Calculated properties

| compound | space group | system | functional | remark | result |
|---|---|---|---|---|---|
| monoclinic zirconia | No. 14 | Si_Zr-Ga_Zr complex, charge 0, spin 1/2, about C1 symmetry, nucleus: O with 1 O at 2.13 Å and 3 Zr at 2.16 to 2.22 Å, with the most spin | PBEsol on HSE06 geometries | a lower, rearranged state exists | isotropic hyperfine interaction with the oxygen-17 nucleus -56.8 MHz; electron–nuclear dipolar coupling constant T for ¹⁷O (A∥ = A_iso + 2T) -76.7 MHz; oxygen-17 quadrupole coupling constant (QCC) -6.34 MHz; integrated spin magnetization in the atom's Voronoi volume 0.489 electrons |
| HfSiO4 | I41/amd | Si on Hf's site next to a vacancy of Hf, charge 0, spin 1, about C1 symmetry, nucleus: O with 1 Si at 1.62 Å and 2 Hf at 2.12 to 2.34 Å, 5.22 Å from the atom with the most spin | PBEsol on HSE06 geometries | - | isotropic hyperfine interaction with the oxygen-17 nucleus -2.25 MHz; electron–nuclear dipolar coupling constant T for ¹⁷O (A∥ = A_iso + 2T) -3.45 MHz; oxygen-17 quadrupole coupling constant (QCC) 2.91 MHz; integrated spin magnetization in the atom's Voronoi volume 0.042 electrons |
| alpha-alumina | No. 167 | La_Al-C_O complex, charge -1, spin 1/2, about C1 symmetry, nucleus: O with 3 Al at 1.80 to 1.93 Å and 1 La at 2.19 Å, 4.26 Å from the atom with the most spin | r2SCAN on HSE06 geometries | in a test radical the isotropic part was over 25% off the all-electron value | isotropic hyperfine interaction with the oxygen-17 nucleus -8.76 MHz; electron–nuclear dipolar coupling constant T for ¹⁷O (A∥ = A_iso + 2T) -2.71 MHz |
| monoclinic HfO2 | P21/c | Pd on Hf's site, charge -3, spin 1/2, about C1 symmetry, nucleus: O with 3 Hf at 2.11 to 2.16 Å and 1 Pd at 2.26 Å, 2.26 Å from the atom with the most spin | PBEsol on HSE06 geometries | - | isotropic hyperfine interaction with the oxygen-17 nucleus -52.5 MHz; electron–nuclear dipolar coupling constant T for ¹⁷O (A∥ = A_iso + 2T) -13.4 MHz; oxygen-17 quadrupole coupling constant (QCC) 1.34 MHz; integrated spin magnetization in the atom's Voronoi volume 0.084 electrons |
| bixbyite indium oxide | No. 206 | Tc_In, charge +1, spin 3/2, on the In site with 6 O at a mean 2.18 Å, about S6 symmetry, nucleus: O with 4 In at 2.15 to 2.20 Å, 4.51 Å from the atom with the most spin, mean of 6 alike | r2SCAN on HSE06 geometries | in a test radical the isotropic part was over 25% off the all-electron value | isotropic hyperfine interaction with the oxygen-17 nucleus -0.43 MHz; electron–nuclear dipolar coupling constant T for ¹⁷O (A∥ = A_iso + 2T) -0.13 MHz |
| antiferrodistortive strontium titanate | - | Mn_Ti, charge -2, spin 5/2, about Ci symmetry, nucleus: O with 1 Ti at 1.81 Å, 1 Mn at 2.08 Å and 4 Sr at 2.66 to 2.85 Å, 2.08 Å from the atom with the most spin, mean of 6 alike | r2SCAN on HSE06 geometries | some of the distortion may be the host's own; in a test radical the isotropic part was over 25% off the all-electron value | isotropic hyperfine interaction with the oxygen-17 nucleus -10.8 MHz; electron–nuclear dipolar coupling constant T for ¹⁷O (A∥ = A_iso + 2T) -1.02 MHz |
| α-quartz silica | No. 154 | F_i-S_O complex, charge 0, spin 1/2, about C1 symmetry, nucleus: O with 2 Si at 1.61 to 1.62 Å, 3.19 Å from the atom with the most spin | r2SCAN on HSE06 geometries | in a test radical the isotropic part was over 25% off the all-electron value | isotropic hyperfine interaction with the oxygen-17 nucleus -7.03 MHz; electron–nuclear dipolar coupling constant T for ¹⁷O (A∥ = A_iso + 2T) -1.78 MHz |
| rutile titanium dioxide | No. 136 | Os_Ti, charge +1, spin 3/2, about D2h symmetry, nucleus: O with 1 Os at 1.96 Å and 2 Ti at 1.99 to 2.00 Å, 1.96 Å from the atom with the most spin, mean of 2 alike | PBEsol on HSE06 geometries | - | isotropic hyperfine interaction with the oxygen-17 nucleus 0.82 MHz; electron–nuclear dipolar coupling constant T for ¹⁷O (A∥ = A_iso + 2T) 2.32 MHz; oxygen-17 quadrupole coupling constant (QCC) -3.45 MHz; integrated spin magnetization in the atom's Voronoi volume 0.104 electrons |
| cubic Y2O3 | Ia-3 | Al on Y's site next to Ca on Y's site, charge 0, spin 1/2, on the Y site with 6 O at a mean 2.28 Å and the Y site with 6 O at a mean 2.28 Å, about C1 symmetry, nucleus: O with 1 Al at 1.88 Å and 3 Y at 2.40 to 2.59 Å, 2.72 Å from the atom with the most spin | PBEsol on HSE06 geometries | a lower, rearranged state exists | isotropic hyperfine interaction with the oxygen-17 nucleus -9.02 MHz; electron–nuclear dipolar coupling constant T for ¹⁷O (A∥ = A_iso + 2T) -23.9 MHz; oxygen-17 quadrupole coupling constant (QCC) -2.00 MHz; integrated spin magnetization in the atom's Voronoi volume 0.159 electrons |
| MgO | Fm-3m | F on O's site next to Ti on Mg's site, charge 0, spin 3/2, about Cs symmetry, nucleus: O with 5 Mg at 2.00 to 2.11 Å and 1 Ti at 2.22 Å, 2.22 Å from the atom with the most spin, mean of 2 alike | PBEsol on HSE06 geometries | - | isotropic hyperfine interaction with the oxygen-17 nucleus -7.87 MHz; electron–nuclear dipolar coupling constant T for ¹⁷O (A∥ = A_iso + 2T) 1.52 MHz; oxygen-17 quadrupole coupling constant (QCC) -0.48 MHz; integrated spin magnetization in the atom's Voronoi volume 0.078 electrons |
| ordered Hf0.5Zr0.5O2 | No. 7 | Y_Hf-Ta_Hf complex, polar orthorhombic phase, Hf and Zr in alternate (001) planes, charge +1, spin 1/2, about C1 symmetry, nucleus: O with 1 Hf at 2.03 Å, 1 Zr at 2.14 Å, 1 O at 2.33 Å and 1 Y at 2.42 Å, 2.33 Å from the atom with the most spin | PBEsol on HSE06 geometries | a lower, rearranged state exists | isotropic hyperfine interaction with the oxygen-17 nucleus -25.2 MHz; electron–nuclear dipolar coupling constant T for ¹⁷O (A∥ = A_iso + 2T) -51.6 MHz; oxygen-17 quadrupole coupling constant (QCC) -5.06 MHz; integrated spin magnetization in the atom's Voronoi volume 0.338 electrons |
| monoclinic gallium oxide | - | K_Ga, charge -1, spin 1/2, on the Ga site with 6 O at a mean 2.00 Å, about C1 symmetry, nucleus: O with 3 Ga at 1.85 to 1.97 Å, 2.5 Å from the atom with the most spin | PBEsol on HSE06 geometries | this charge is never the stable one | isotropic hyperfine interaction with the oxygen-17 nucleus -25.5 MHz; electron–nuclear dipolar coupling constant T for ¹⁷O (A∥ = A_iso + 2T) -28.0 MHz; oxygen-17 quadrupole coupling constant (QCC) 2.56 MHz; integrated spin magnetization in the atom's Voronoi volume 0.178 electrons |
| rutile SnO2 | P42/mnm | Al on Sn's site next to F on O's site, charge +1, spin 1/2, about Cs symmetry, nucleus: O with 1 Al at 2.04 Å and 2 Sn at 2.24 Å, with the most spin | r2SCAN on HSE06 geometries | in a test radical the isotropic part was over 25% off the all-electron value | isotropic hyperfine interaction with the oxygen-17 nucleus -86.0 MHz; electron–nuclear dipolar coupling constant T for ¹⁷O (A∥ = A_iso + 2T) -105 MHz |
| wurtzite zinc oxide | No. 186 | V_Zn-Ag_Zn complex, charge -2, spin 1/2, about Cs symmetry, nucleus: O with 3 Zn at 1.93 to 1.94 Å and 1 Ag at 2.39 Å, 2.39 Å from the atom with the most spin, mean of 2 alike | HSE06 hybrid DFT | - | isotropic hyperfine interaction with the oxygen-17 nucleus -29.2 MHz; electron–nuclear dipolar coupling constant T for ¹⁷O (A∥ = A_iso + 2T) -11.8 MHz; oxygen-17 quadrupole coupling constant (QCC) 1.29 MHz; EFG asymmetry parameter η 0.58; integrated spin magnetization in the atom's Voronoi volume 0.067 electrons; Ns↑ − Ns↓ in the atom's PAW sphere 0.004 electrons |
| hexagonal lanthanum oxide | No. 164 | Co_La, charge -2, spin 1, about C1 symmetry, nucleus: O with 1 Co at 1.91 Å and 3 La at 2.39 to 2.43 Å, 1.91 Å from the atom with the most spin, mean of 2 alike | DD-PBE0 on HSE06 geometries | - | isotropic hyperfine interaction with the oxygen-17 nucleus -1.56 MHz; electron–nuclear dipolar coupling constant T for ¹⁷O (A∥ = A_iso + 2T) -1.97 MHz; oxygen-17 quadrupole coupling constant (QCC) -2.26 MHz; integrated spin magnetization in the atom's Voronoi volume 0.021 electrons |
| zircon-type ZrSiO4 | - | Y_Zr-La_Zr complex, charge 0, spin 1, about C1 symmetry, nucleus: O with 1 Si at 1.65 Å and 2 Zr at 2.12 to 2.89 Å, with the most spin | HSE06 hybrid DFT | the defect's images may have set the spin's place | isotropic hyperfine interaction with the oxygen-17 nucleus -27.2 MHz; electron–nuclear dipolar coupling constant T for ¹⁷O (A∥ = A_iso + 2T) -47.2 MHz; oxygen-17 quadrupole coupling constant (QCC) -9.67 MHz; EFG asymmetry parameter η 0.75; integrated spin magnetization in the atom's Voronoi volume 0.579 electrons; Ns↑ − Ns↓ in the atom's PAW sphere 0.011 electrons |
| argutite (germanium dioxide) | - | Ga_Ge-Al_Ge complex, charge -1, spin 1/2, about Cs symmetry, nucleus: O with 3 Ge at 1.89 to 1.90 Å, 2.64 Å from the atom with the most spin, mean of 2 alike | DD-PBE0 on HSE06 geometries | - | isotropic hyperfine interaction with the oxygen-17 nucleus -3.74 MHz; electron–nuclear dipolar coupling constant T for ¹⁷O (A∥ = A_iso + 2T) -4.79 MHz; oxygen-17 quadrupole coupling constant (QCC) 7.74 MHz; integrated spin magnetization in the atom's Voronoi volume 0.024 electrons |